DFT results

compound & symmetry & system & functional & remark & surface energy [J m-2] \\
\hline
Ti2Ru3Al(110) surface & P4/mmm & 8.6-Å-thick slab & r2SCAN & - & 2.7 \\
FeCoPt2(110) surface & Pmmm & 6.5-Å-thick slab & EAM (force field) & - & 2.5 \\
BaPdGa(001) surface & P213 & 10.2-Å-thick slab & SevenNet-0 (machine-learned potential) & - & 0.5 \\
Ba3NF3(010) surface & P21/m & 10.0-Å-thick slab & PBEsol & - & 0.5 \\
Zr2N2O(001) surface & C2/m & 12.2-Å-thick slab & PBEsol & - & 0.9 \\
ScNi2Al2(100) surface & P4/nmm & 7.6-Å-thick slab & HSE06 & doubtful: it includes the strain energy of another functional's geometry & 1.7 \\
UTcC2(001) surface & Pnma & 5.5-Å-thick slab & PBEsol & - & 3.0 \\
LaScNi2Sn2 & P-3m1 & (10-10) surface, 3.8 Å film & HSE03 & doubtful: it includes the strain energy of another functional's geometry & 1.5 \\
SrPdAl3(100) surface & I4mm & 6.5-Å-thick slab & mBEEF & doubtful: it includes the strain energy of another functional's geometry & 1.0 \\
Zr2Ti3N5(010) surface & Immm & 8.8-Å-thick slab & SG4 & doubtful: it includes the strain energy of another functional's geometry & 1.5 \\
Zn2NI & Pnma & (001) surface, 11.8 Å film & r2SCAN & - & 0.8 \\
Sc5RhGa4(110) surface & P4/mmm & 4.7-Å-thick slab & r2SCAN & - & 1.3 \\
TaAlB(001) surface & Cmcm & 7.7-Å-thick slab & r2SCAN & - & 2.6 \\
CsBr3 & R-3m & (11-20) surface, 6.4 Å film & HSE06 & - & 0.0 \\
TaNbCrFe & P4mm & (110) surface, 4.3 Å film & HSE06 & doubtful: it includes the strain energy of another functional's geometry & 2.3 \\
HfCoGe(001) surface & Pnma & 3.6-Å-thick slab & PBEsol & - & 2.4 \\
hexagonal Cr2N(10-10) surface & - & 16.3-Å-thick slab & MACE-MPA-0 (machine-learned potential) & - & 2.6 \\
Hf2CuSi4(001) surface & Cmcm & 3.6-Å-thick slab & r2SCAN & doubtful: it includes the strain energy of another functional's geometry & 1.8 \\
Pt5Ag(110) surface & P4/mmm & 7.8-Å-thick slab & MS-PBEl & doubtful: it includes the strain energy of another functional's geometry & 1.9 \\
beta-FeB(001) surface & Pnma & 4.0-Å-thick slab & LDA & doubtful: it includes the strain energy of another functional's geometry & 3.8 \\
NiAgCu4Al2 & R3m & (11-20) surface, 10.3 Å film & r2SCAN & - & 1.5 \\
Ga2AlAs3(010) surface & Cc & 10.4-Å-thick slab & LDA & doubtful: it includes the strain energy of another functional's geometry & 0.7 \\
Ni5Ga2Sb(100) surface & I4/mmm & 9.3-Å-thick slab & rev-vdW-DF2 & doubtful: it includes the strain energy of another functional's geometry & 1.5 \\
MgTi5(11-20) surface & P-6m2 & 8.8-Å-thick slab & r²SCAN+rVV10 & doubtful: it includes the strain energy of another functional's geometry & 1.9 \\